When fcc Ir(111) roughened by a two-layer-high mound of about one monolayer of its own atoms (102 Å² surface cell) is calculated with r2SCAN (remark: not checked against measurements), the share of surface-reflected electrons that conserve k∥ is 0.14 and the fraction of electrons reflected into a different band is 0.53.

When TiN/Ru2Al3(110) interface with a thin melt-quenched TiN layer on Os2Al3-type Ru2Al3 (layer areal density 44 atoms/nm², average of 2 samples, 155 Å² in-plane cell) is calculated with r2SCAN (remark: not checked against measurements; a learned potential made the layer; so thin a layer can crystallize, which makes the result depend on the cell), the share of surface-reflected electrons that conserve k∥ is 0.39 and the fraction of electrons reflected into a different band is 0.49.

When face-centered cubic Cu(100) with randomly deposited, annealed Al at an areal density of 7.8 atoms/nm² (average of 2 samples, 102 Å² surface supercell) is calculated with r2SCAN (remark: not checked against measurements; the added atoms have clustered), the share of surface-reflected electrons that conserve k∥ is 0.28 and the fraction of electrons reflected into a different band is 0.00.

When Si-terminated fluorite CoSi2(111) with one adsorbed Si atom per cell (cleaved so that the top layer lies 0.77 Å above the next layer, (Co), surface cell of 147 Å²) is calculated with r2SCAN (remark: not checked against measurements), the share of surface-reflected electrons that conserve k∥ is 0.74 and the fraction of electrons reflected into a different band is 0.52.

We ran r2SCAN on hcp Ru(0001) roughened by a compact island of about half a monolayer of its own atoms (surface cell area 101 Å²) (remark: not checked against measurements) and found that its share of surface-reflected electrons that conserve k∥ is 0.31 and its fraction of electrons reflected into a different band is 0.53.

When bcc Mo(100) roughened by 0.75 monolayer of its own atoms on random lattice sites (mean of 2 samples, 159 Å² surface cell) is calculated with r2SCAN (remark: not checked against measurements; the bare face reconstructs in this cell), the share of surface-reflected electrons that conserve k∥ is 0.49 and the fraction of electrons reflected into a different band is 0.46.

We ran r2SCAN on L12 Al3Li(111) roughened by 0.5 monolayer of its own atoms on random lattice sites (average of 2 samples, 111 Å² surface supercell) (remark: not checked against measurements) and found that its share of surface-reflected electrons that conserve k∥ is 0.45 and its fraction of electrons reflected into a different band is 0.50.

When S-adsorbed Si-terminated NiSi2(111) surface of the fluorite phase, 1 S atom per cell (cleaved so that the top layer lies 0.78 Å above the next layer, (Ni), surface cell of 151 Å²) is calculated with r2SCAN (remark: not checked against measurements), the share of surface-reflected electrons that conserve k∥ is 0.95 and the fraction of electrons reflected into a different band is 0.25.

We ran r2SCAN on MnP-type NiSi(010) with one Ru adatom per surface cell (surface cell area 114 Å²) (remark: not checked against measurements) and found that its share of surface-reflected electrons that conserve k∥ is 0.58 and its fraction of electrons reflected into a different band is 0.45.

We ran r2SCAN on Si3N4-capped fcc Rh(100) with a thin, melt-quenched cap (layer areal density 48 atoms/nm², average of 2 samples, 116 Å² in-plane cell) (remark: not checked against measurements; a learned potential made the layer) and found that its share of surface-reflected electrons that conserve k∥ is 0.27 and its fraction of electrons reflected into a different band is 0.49.

We ran r2SCAN on MnP-type RhSi(010) roughened by a half-monolayer strip of its own atoms between two straight steps (step spacing ≈ 12.8 Å, surface cell area 142 Å²) (remark: not checked against measurements) and found that its share of surface-reflected electrons that conserve k∥ is 0.57 and its fraction of electrons reflected into a different band is 0.53.

We ran r2SCAN on fcc Rh(110) with a single Cl adatom per supercell (surface cell area 123 Å²) (remark: not checked against measurements) and found that its share of surface-reflected electrons that conserve k∥ is 0.85 and its fraction of electrons reflected into a different band is 0.29.

When CsCl-type RuAl(110) with 8.0 C atoms per nm², deposited at random and annealed (mean of 2 samples, 101 Å² surface cell) is calculated with r2SCAN (remark: not checked against measurements), the share of surface-reflected electrons that conserve k∥ is 0.61 and the fraction of electrons reflected into a different band is 0.38.

We ran r2SCAN on Al-terminated θ-CuAl2(110) with 4.3 Cl atoms per nm², deposited at random and annealed (mean of 2 samples, cut with its top layer 1.35 Å above the next (Al) layer, termination variant 1, 163 Å² surface cell) (remark: not checked against measurements) and found that its share of surface-reflected electrons that conserve k∥ is 0.56 and its fraction of electrons reflected into a different band is 0.40.

We ran r2SCAN on L12 Al3Zr(111) roughened by 0.5 monolayer of its own atoms on random lattice sites (average of 2 samples, 116 Å² surface supercell) (remark: not checked against measurements; a wider cell would probably scatter more) and found that its share of surface-reflected electrons that conserve k∥ is 0.56 and its fraction of electrons reflected into a different band is 0.22.

We ran r2SCAN on CsCl-type IrAl(110) with one F adatom per surface cell (surface cell area 101 Å²) (remark: not checked against measurements; a wider cell would probably scatter more) and found that its share of surface-reflected electrons that conserve k∥ is 0.98 and its fraction of electrons reflected into a different band is 0.02.

We ran r2SCAN on fcc Ir(100) under a thin melt-quenched Al2O3 layer (layer of 51 atoms per nm², mean of 2 samples, 118 Å² surface cell) (remark: not checked against measurements; a learned potential made the layer) and found that its share of surface-reflected electrons that conserve k∥ is 0.49 and its fraction of electrons reflected into a different band is 0.38.

We ran r2SCAN on single C atom adsorbed on the bcc W(110) surface in each periodic cell (surface cell area 114 Å²) (remark: not checked against measurements) and found that its share of surface-reflected electrons that conserve k∥ is 0.73 and its fraction of electrons reflected into a different band is 0.17.

We ran r2SCAN on CsCl-type NiAl(110) with one Ta adatom per surface cell (surface cell area 93 Å²) (remark: not checked against measurements) and found that its share of surface-reflected electrons that conserve k∥ is 0.52 and its fraction of electrons reflected into a different band is 0.07.